{"compound": "Pmc21 ScAlN2(100) [wurtzite (11-20)] on Fd-3m MgAl2O4(111)", "method": "r2SCAN+rVV10 with HSE06 band edges", "hole barrier from the film into the substrate [eV]": 4.21, "electron barrier from the substrate into the film [eV]": 1.15}
{"compound": "tetragonal Zr₂Si(211)/orthorhombic ZrGeTe₄(010)", "method": "r2SCAN+rVV10 with HSE06 band edges", "remark": "this method failed a lab check: a barrier's change between two metals on one substrate", "E_c − E_F at the interface [eV]": 0.139, "E_F − E_v at the interface [eV]": 0.499}